DFT results

the gas-phase dissociative ionization e⁻ + ZnEtBr → ZnEt⁺ + Br + 2 e⁻ was studied in B2GP-PLYP-D3(BJ)//ωB97X-D3(BJ) (remark: not checked against measurements), where its E$_{th}$ (thermochemical, 0 K) equals 10.97 eV. Within PBE0-D3(BJ)//ωB97X-D3(BJ), the gas-phase electron–COCl$_2$ collision process yielding the CCl$_2$⁺ fragment ion, a neutral O atom and 2 free electrons (remark: not checked against measurements) is found to have an E$_{th}$ (thermochemical, 0 K) of 16.21 eV. Within B2GP-PLYP-D3(BJ)//ωB97X-D3(BJ), the OH⁻ + SnF$_3$ fragmentation channel in DEA to gaseous SnF$_3$(OH) (remark: not checked against measurements) is found to have an E$_{th}$ (thermochemical, 0 K) of 1.88 eV. the gas-phase dissociative ionization e⁻ + PtOCl → PtO + Cl⁺ + 2 e⁻ was studied in B2GP-PLYP-D3(BJ)//ωB97X-D3(BJ) (remark: not checked against measurements; a ground state's spin is unsure), where its E$_{th}$ (thermochemical, 0 K) equals 15.94 eV. Within ωB97M-V//ωB97X-D3(BJ), the process SnH$_2$(AsH$_3$)(g) + e⁻ → SnH(AsH$_3$)(g) + H⁺(g) + 2e⁻ (remark: not checked against measurements) is found to have an E$_{th}$ (thermochemical, 0 K) of 16.15 eV. Within r2SCAN-D4//ωB97X-D3(BJ), the OH⁻ + PtO(OH) fragmentation channel in DEA to gaseous PtO(OH)$_2$ (remark: not checked against measurements) is found to have an E$_{th}$ (thermochemical, 0 K) of 0.71 eV. Within r2SCAN-D4//ωB97X-D3(BJ), the gas-phase ion-pair formation e⁻ + GeMe3Br → GeMe2Br⁺ + CH3⁻ + e⁻ (remark: not checked against measurements) is found to have an E$_{th}$ (thermochemical, 0 K) of 10.17 eV. Within PBE0-D3(BJ)//ωB97X-D3(BJ), the gas-phase dissociative electron attachment e⁻ + SnMeCl → SnMe⁻ + Cl (remark: not checked against measurements) is found to have an E$_{th}$ (thermochemical, 0 K) of 3.04 eV. the gas-phase dissociative ionization e⁻ + GeMe2I → GeMeI⁺ + CH3 + 2 e⁻ was studied in B2GP-PLYP-D3(BJ)//ωB97X-D3(BJ) (remark: not checked against measurements), where its E$_{th}$ (thermochemical, 0 K) equals 10.10 eV. the gas-phase dissociative electron attachment e⁻ + VF5 → VF4 + F⁻ was studied in B2GP-PLYP-D3(BJ)//ωB97X-D3(BJ) (remark: not checked against measurements; a structure keeps a stray imaginary mode), where its E$_{th}$ (thermochemical, 0 K) equals -0.50 eV. the gas-phase dissociative electron attachment e⁻ + LaCl3(SMe2) → LaCl2(SMe2) + Cl⁻ was studied in B2GP-PLYP-D3(BJ)//ωB97X-D3(BJ) (remark: not checked against measurements), where its E$_{th}$ (thermochemical, 0 K) equals 2.11 eV. Within ωB97M-V//ωB97X-D3(BJ), CF$_3$CFCH⁻ formation from gas-phase CF$_3$CF=CH$_2$ by electron attachment with loss of a neutral hydrogen atom (parent molecule: 2,3,3,3-tetrafluoropropene) (remark: not checked against measurements) is found to have an E$_{th}$ (thermochemical, 0 K) of 2.60 eV. the gas-phase dissociative ionization e⁻ + NHBr → NBr⁺ + H + 2 e⁻ was studied in r2SCAN-D4//ωB97X-D3(BJ) (remark: not checked against measurements), where its E$_{th}$ (thermochemical, 0 K) equals 13.92 eV. Within ωB97M-V//ωB97X-D3(BJ), the gas-phase dissociative electron attachment e⁻ + Li(dmae) → Li + dmae⁻ (dmae: 2-dimethylaminoethoxo) (remark: not checked against measurements) is found to have an E$_{th}$ (thermochemical, 0 K) of 2.52 eV. the gas-phase dissociative ionization e⁻ + SiMe2I2 → SiMe2I + I⁺ + 2 e⁻ was studied in r2SCAN-D4//ωB97X-D3(BJ) (remark: not checked against measurements), where its E$_{th}$ (thermochemical, 0 K) equals 13.56 eV. the gas-phase dissociative electron attachment e⁻ + AlMe(NHtBu) → AlMe + NHtBu⁻ was studied in r2SCAN-D4//ωB97X-D3(BJ) (remark: not checked against measurements), where its E$_{th}$ (thermochemical, 0 K) equals 2.22 eV. Within r2SCAN-D4//ωB97X-D3(BJ), the H⁻ + GeH(SiH$_3$)⁺ (rearranged) ion-pair channel of gas-phase GeH$_2$(SiH$_3$) under electron impact (remark: not checked against measurements) is found to have an E$_{th}$ (thermochemical, 0 K) of 10.01 eV. Within B2GP-PLYP-D3(BJ)//ωB97X-D3(BJ), the gas-phase dissociative electron attachment e⁻ + GeMe4 → GeMe3 + CH3⁻ (remark: not checked against measurements) is found to have an E$_{th}$ (thermochemical, 0 K) of 3.45 eV. Within B2GP-PLYP-D3(BJ)//ωB97X-D3(BJ), the gas-phase dissociative ionization e⁻ + S(OH)(OiPr) → S(OH) + OiPr⁺ (rearranged) + 2 e⁻ (remark: not checked against measurements) is found to have an E$_{th}$ (thermochemical, 0 K) of 8.36 eV. Within B2GP-PLYP-D3(BJ)//ωB97X-D3(BJ), the gas-phase dissociative electron attachment e⁻ + Ru(CO)4(CNMe) → Ru(CO)4 + CNMe⁻ (as loosely held pieces) (CNMe: methyl isocyanide) (remark: not checked against measurements) is found to have an E$_{th}$ (thermochemical, 0 K) of 1.93 eV. Within PBE0-D3(BJ)//ωB97X-D3(BJ), the gas-phase dissociative electron attachment e⁻ + V(O)H → VO + H⁻ (remark: not checked against measurements) is found to have an E$_{th}$ (thermochemical, 0 K) of 1.72 eV. the gas-phase ion-pair dissociation e⁻ + CF$_3$CH=CHCF$_3$ → CF$_3$CHCCF$_3$⁺ + H⁻ + e⁻ (parent molecule: (E)-1,1,1,4,4,4-hexafluoro-2-butene) was studied in CCSD(T)//ωB97X-D3(BJ) (remark: not checked against measurements), where its E$_{th}$ (thermochemical, 0 K) equals 14.05 eV. the reaction SiF$_2$ClI(g) + e⁻ → SiF$_2$I(g) + Cl⁻(g) was studied in r2SCAN-D4//ωB97X-D3(BJ) (remark: not checked against measurements), where its E$_{th}$ (thermochemical, 0 K) equals 1.09 eV. the gas-phase ion-pair dissociation e⁻ + ZrOF → ZrF⁺ + O⁻ + e⁻ was studied in ωB97M-V//ωB97X-D3(BJ) (remark: not checked against measurements), where its E$_{th}$ (thermochemical, 0 K) equals 12.82 eV.